{"formula": "triclinic Ga2AsPSe6Te2", "sg": "P1", "xc": "GGA-PBEsol", "ρ_calc [g cm⁻³]": 5.003, "⟨d_NN⟩ [Å]": 2.379, "unit-cell parameter a [Å]": 6.391, "b lattice parameter [Å]": 6.692, "c-axis lattice parameter [Å]": 7.828, "avg. distance from P to its 4 NNs [Å]": 2.321}
{"formula": "monoclinic Y3HfZr2P6 (yttrium hafnium zirconium phosphide)", "sg": "C2/m", "xc": "r²SCAN", "ρ_calc [g cm⁻³]": 5.543, "⟨d_NN⟩ [Å]": 2.690, "unit-cell parameter a [Å]": 6.659, "b lattice parameter [Å]": 11.53, "c-axis lattice parameter [Å]": 6.724, "β (conventional cell) [°]": 109.3}
{"formula": "Ca3CoO6", "sg": "C2/m", "xc": "r²SCAN", "ρ_calc [g cm⁻³]": 3.774, "⟨d_NN⟩ [Å]": 1.975, "unit-cell parameter a [Å]": 9.371, "b lattice parameter [Å]": 5.502, "c-axis lattice parameter [Å]": 5.606, "β (conventional cell) [°]": 123.1}
{"formula": "cubic Si4GeC3", "sg": "P-43m", "case": "+0.8% biaxial strain parallel to (001)", "xc": "r²SCAN", "ρ_calc [g cm⁻³]": 3.588, "⟨d_NN⟩ [Å]": 2.001, "shortest C–neighbor distance in the first coordination shell [Å]": 1.971, "maximum distance from C to its first-shell neighbors [Å]": 1.975, "(001) out-of-plane strain [%]": -0.551}
{"formula": "monoclinic LaYSc2Au4In4", "sg": "C2/m", "xc": "r²SCAN", "ρ_calc [g cm⁻³]": 9.525, "⟨d_NN⟩ [Å]": 2.869, "unit-cell parameter a [Å]": 16.47, "b lattice parameter [Å]": 4.676, "c-axis lattice parameter [Å]": 8.152, "β (conventional cell) [°]": 119.6}
{"formula": "orthorhombic Hf-Zr-In compound Hf2ZrIn9", "sg": "Fmmm", "xc": "r²SCAN", "ρ_calc [g cm⁻³]": 9.252, "⟨d_NN⟩ [Å]": 2.999, "unit-cell parameter a [Å]": 5.999, "b lattice parameter [Å]": 9.839, "c-axis lattice parameter [Å]": 18.02, "avg. distance from Zr to its 12 NNs [Å]": 3.168}
{"formula": "monoclinic BiTeSe", "sg": "C2/m", "xc": "r²SCAN", "ρ_calc [g cm⁻³]": 7.136, "⟨d_NN⟩ [Å]": 2.703, "unit-cell parameter a [Å]": 11.49, "b lattice parameter [Å]": 4.359, "c-axis lattice parameter [Å]": 9.252, "β (conventional cell) [°]": 123.4}
{"formula": "monoclinic LuClI2", "sg": "P21/m", "xc": "r2SCAN+D3(BJ)", "ρ_calc [g cm⁻³]": 5.609, "⟨d_NN⟩ [Å]": 2.863, "unit-cell parameter a [Å]": 7.855, "b lattice parameter [Å]": 3.891, "c-axis lattice parameter [Å]": 9.644, "β (conventional cell) [°]": 111.2}
{"formula": "orthorhombic AlIn3Sb2Bi2", "sg": "Fmm2", "xc": "r²SCAN", "ρ_calc [g cm⁻³]": 6.087, "⟨d_NN⟩ [Å]": 2.771, "unit-cell parameter a [Å]": 9.243, "b lattice parameter [Å]": 9.284, "c-axis lattice parameter [Å]": 13.14, "avg. distance from In to its 4 NNs [Å]": 2.878}
{"formula": "hexagonal TiNi2Si (titanium nickel silicide)", "sg": "P63/mmc", "xc": "r²SCAN", "ρ_calc [g cm⁻³]": 6.499, "⟨d_NN⟩ [Å]": 2.379, "unit-cell parameter a [Å]": 3.864, "c-axis lattice parameter [Å]": 7.641, "average distance from the Ti site to its 8 nearest neighbors [Å]": 2.563}
{"formula": "tetragonal Pb2ZnSnTe4 (lead zinc tin telluride)", "sg": "P4mm", "xc": "r²SCAN", "ρ_calc [g cm⁻³]": 7.235, "⟨d_NN⟩ [Å]": 2.969, "unit-cell parameter a [Å]": 4.510, "c-axis lattice parameter [Å]": 12.51, "average distance from the Zn site to its 6 nearest neighbors [Å]": 3.067}
{"formula": "monoclinic SrCa5P3At3", "sg": "Cm", "xc": "r²SCAN", "ρ_calc [g cm⁻³]": 4.400, "⟨d_NN⟩ [Å]": 3.015, "unit-cell parameter a [Å]": 7.575, "b lattice parameter [Å]": 13.12, "c-axis lattice parameter [Å]": 8.082, "β (conventional cell) [°]": 108.2}
{"formula": "rhombohedral Pd-Ni-Sn compound PdNiSn4", "sg": "R-3m", "xc": "r²SCAN", "ρ_calc [g cm⁻³]": 8.276, "⟨d_NN⟩ [Å]": 2.712, "unit-cell parameter a [Å]": 4.498, "c-axis lattice parameter [Å]": 21.98, "average distance from the Pd site to its 8 nearest neighbors [Å]": 2.788}
{"formula": "orthorhombic SnCSi6", "sg": "Pmm2", "xc": "r²SCAN", "ρ_calc [g cm⁻³]": 3.351, "⟨d_NN⟩ [Å]": 2.193, "unit-cell parameter a [Å]": 3.701, "b lattice parameter [Å]": 7.580, "c-axis lattice parameter [Å]": 5.286, "avg. distance from Sn to its 4 NNs [Å]": 2.518}
{"formula": "tetragonal RbAgCdTe2 (rubidium silver cadmium telluride)", "sg": "I-4m2", "xc": "HSE", "ρ_calc [g cm⁻³]": 5.627, "⟨d_NN⟩ [Å]": 3.102, "unit-cell parameter a [Å]": 4.602, "c-axis lattice parameter [Å]": 15.63, "average distance from the Ag site to its 4 nearest neighbors [Å]": 2.905}
{"formula": "cubic Ni2Si (dinickel silicide)", "sg": "Fm-3m", "xc": "r²SCAN", "ρ_calc [g cm⁻³]": 6.629, "⟨d_NN⟩ [Å]": 2.279, "unit-cell parameter a [Å]": 5.263, "average distance from the Ni site to its 4 nearest neighbors [Å]": 2.279, "observed": "Ni2Si (orthorhombic, Pnma): density 7.4 g/cm³ (298 K)"}